First-principles data

Formula  Symmetry  System  Functional  Remark  Result  expt.
V2AlC MAX phase  P63/mmc  -  r2SCAN  -  unit-cell edge length c 13.113 Å  a = 2.91, c = 13.1 Å (MAX phase, single crystal)
rock-salt TmTe  Fm-3m  4f electrons in the valence  revPBE  the same as its TO mode, since it is a metal in this method  ωLO(q → 0) 111 cm^-1  zone-centre LO phonon = 146 cm⁻¹ (IR reflectivity)